Calculated properties

r²SCAN predicts that triclinic Si3GeN4SeO (P1, #1) (-0.75% biaxial strain in the (100) plane) has a cell parameter a of 4.902 angstrom, a length of lattice vector b of 5.489 angstrom, a c lattice constant of 5.512 angstrom, a crystal density of 3.971 g/cm^3, a mean nearest-neighbour (NN) spacing of 1.760 angstrom and a minimum distance from Se to its nearest neighbors of 2.227 angstrom.